Computed values

| compound | space group | theory | result |
|---|---|---|---|
| Cl2F2Pu | #65 | r²SCAN+rVV10 | energy above hull (E_hull) 150 meV atom⁻¹; cohesive energy (E_coh) 4.50 eV atom⁻¹; density ρ 5.44 g/cm^3; formation energy with SOC -2.907 eV atom⁻¹ |
| F6GeW | #148 | r²SCAN+U | energy above hull (E_hull) 64 meV atom⁻¹; density ρ 5.11 g/cm^3 |